DFT results

At the r2SCAN level, Ge on Hf's site in HfZrO4 (Cmmm) shows a Ge–O nearest-neighbour bond length for charge +1 of 1.90 Å, an off-centre displacement of the Ge atom at charge +1 of 0.10 Å, a Ge–O nearest-neighbour bond length for charge 0 of 1.96 Å and an off-centre displacement of the Ge atom at charge 0 of 0.01 Å. According to r2SCAN, a Ge substitutional on Ce in cubic cerium dioxide has a Ge–O nearest-neighbour bond length for charge +4 of 1.86 Å, an off-centre displacement of the Ge atom at charge +4 of 0.75 Å, a Ge–O nearest-neighbour bond length for charge +3 of 1.80 Å, an off-centre displacement of the Ge atom at charge +3 of 0.74 Å, a Ge–O nearest-neighbour bond length for charge +2 of 1.82 Å and an off-centre displacement of the Ge atom at charge +2 of 0.61 Å.